Calculated properties

According to r2SCAN meta-GGA, the (10-11) surface of K2Pb(OH)6 [R-3] (ending in H over O) has an isotropic part of the surface stress tensor (positive for tension) of 0.1 N/m.